Computed values

We ran DFT-r2SCAN on Sr3PbS4 (Pm-3m) and found that its larger of the average electron and hole effective masses is 0.24 m_0.
When Li2PbGeS4 (I-42m) is calculated with DFT-r2SCAN, the larger of the average electron and hole effective masses is 0.63 m_0.
We ran r2SCAN+rVV10 on CsGeIBr2 (P31) and found that its larger of the average electron and hole effective masses is 0.30 m_0.
We ran r2SCAN+rVV10 on NbSeS2 (P-1) and found that its larger of the average electron and hole effective masses is 1.10 m_0.